Computed values

Task: estimate the HSE06 result for the Sc_Hf–Ta_Hf pair in hafnium oxide [Pca2₁] (remark: some electrons of Sc_Hf–Ta_Hf(-6) may be the host's own; Sc_Hf–Ta_Hf(-6) may not be converged).
Answer: metastable transition level (6-/7-) above E_v 5.98 eV and metastable transition level (6-/7-) below E_c 0.10 eV

Task: estimate the r2SCAN on a learned potential's paths result for Cu interstitial migration in copper (path: the easiest).
Answer: activation energy for migration 0.12 eV

Task: estimate the r2SCAN+rVV10 result for the (100) facet of Cd₂Sn₂SbAs₃ [C2] (SbAs termination above CdSn).
Answer: workfunction 5.13 eV

Q: What does r2SCAN give for diiron arsenide [P4/nmm]?
A: The minimum Fe–Fe interatomic distance is 2.49 angstrom and the nearest-neighbour Fe–As distance is 2.50 angstrom.

Task: estimate the r2SCAN result for the Ga_Si–Fᵢ pair in zinc-blende SiGe (ordered alloy structure) (remark: Ga_Si–F_i(0) can rearrange into a lower defect; Ga_Si–F_i can rearrange into a lower defect; F_i(+1) can rearrange into a lower defect; F_i can rearrange into a lower defect).
Answer: association energy for (Ga_Si–Fᵢ)⁰ from Ga_Si¹⁻ + Fᵢ¹⁺ (positive means attraction) 0.43 eV

Task: estimate the r2SCAN result for the (010) surface of Na3LiP2O7 [C2221] (ending in Li over half a plane of Na and 2 O).
Answer: surface energy σ 0.55 J/m^2

Task: estimate the r2SCAN result for the (010) facet of Ca₈Al₃ [P1̄] (a half-occupied layer of Ca termination above Al and 2 Ca).
Answer: workfunction 3.01 eV

Q: What does r2SCAN+rVV10 with HSE06 band edges give for Cr_Ti in Ba₃TiS₅ [I4/mcm]?
A: The ZPL (h⁺ capture at q = -1) is 1.35 eV, the reorganization energy for hole capture by the q = -1 defect is 0.51 eV, the average phonon energy ⟨ħω⟩ for hole trapping at a defect of charge -1 is 33 meV, the lower bound on the electron–phonon coupling strength (Huang–Rhys S) for hole capture at defect charge -1 is 15.8, the classical hole capture barrier (q = -1) is 0.34 eV and the PL band maximum ħω_max for radiative capture of a VBM hole in charge state -1 is 0.84 eV.

Q: What does r2SCAN with HSE06 band edges give for interstitial Zr in Ca2Zr3O8 [C2/m] (in the growth that favours it most) (remark: further charges may be stable)?
A: The E_form at the VBM (q = +4) is -13.95 eV, the E_form at the VBM (q = +3) is -10.21 eV, the E_form at the VBM (q = +2) is -5.83 eV, the E_form at the VBM (q = +1) is -1.40 eV and the E_form at the VBM (q = 0) is 3.16 eV.

Task: estimate the r2SCAN+rVV10 result for MgPt₃O₈ [R3̄m].
Answer: calculated monolayer band gap 0.00 eV

Task: estimate the HSE06 result for As_Al in quartz-type aluminum arsenate (remark: further charges may be stable).
Answer: transition level (2+/0) above E_v 2.57 eV and transition level (2+/0) below E_c 3.71 eV

Task: estimate the DD-RSH-CAM result for In_Sn in ZrSnS₃ [Pnma].
Answer: donor level (1+/0) above E_v 0.77 eV, donor level (1+/0) below E_c 0.88 eV, acceptor level (0/1-) above E_v 0.87 eV and acceptor level (0/1-) below E_c 0.77 eV

Task: estimate the r2SCAN result for the (010) facet of Gd₄B₃C₄ [P2/m] (Gd₂B₂C₂ termination above Gd₂BC₂).
Answer: workfunction 3.48 eV

Task: estimate the r2SCAN result for the (001) facet of Cr₅Se₈ [C2/m] (a half-occupied layer of Se termination above Cr).
Answer: workfunction 5.74 eV

Task: estimate the r2SCAN result for the (111) surface of B2 NiGa [Pm-3m] (ending in half a plane of Ga over Ni).
Answer: workfunction 4.67 eV

Q: What does r2SCAN+rVV10 give for the (001) facet of In₂SnTe [I4̄2d] (a half-occupied layer of In termination above SnTe)?
A: The surface energy σ is 0.66 J/m^2.

Q: What does r2SCAN give for the (101) facet of BaLa₂CoS₅ [I4/mcm] (a half-occupied layer of S termination above La)?
A: The calculated band gap at the surface is 0.83 eV.

Q: What does r2SCAN give for the (001) facet of Ca₂Sb₂O₂Se₃ [C2/m] (a half-occupied layer of Se termination above Sb)?
A: The half the trace of the surface stress tensor (tensile positive) is 0.6 N/m.

Q: What does HSE06 give for the (110) surface of CuAl5S8 [F-43m] (ending in S (out of AlS2) over AlS (out of AlS2) and CuAl3S4, from the bulk band edges)?
A: The E_vac − E_CBM is 3.94 eV.

Task: estimate the r2SCAN+rVV10 with HSE06 band edges result for Al_Si in Cu₂BeSiTe₄ [I4̄2m] (at the allowed chemical potentials that minimize its formation energy).
Answer: E_form at the VBM (q = 0) 0.24 eV and E_form at the VBM (q = -1) 0.27 eV

Task: estimate the r2SCAN result for the (010) facet of Tl₂Zn(SO₄)₂·6H₂O [P2₁/c] (O termination above H).
Answer: surface energy σ 0.27 J/m^2

Q: What does HSE06 give for the (101̄1) facet of SrBi₂SnS₆ [R3] (a half-occupied layer of S termination above Sn, from the bulk band edges)?
A: The valence band maximum below the vacuum level is 6.30 eV.

Task: estimate the r2SCAN result for the (111) facet of AgAuP₃ [C2/m] (a half-occupied layer of Ag termination above P, from the bulk band edges).
Answer: valence band maximum below the vacuum level 4.89 eV

Task: estimate the HSE06 result for V_O in CaY₂ZrO₆ [R3] (crystallographic site 9b, atomic coordinates (0.06, 0.67, 0.27)) (remark: further charges may be stable).
Answer: double donor level (2+/1+) above E_v 3.33 eV, double donor level (2+/1+) below E_c 2.90 eV, donor level (1+/0) above E_v 4.41 eV, donor level (1+/0) below E_c 1.82 eV, acceptor level (0/1-) above E_v 5.75 eV and acceptor level (0/1-) below E_c 0.48 eV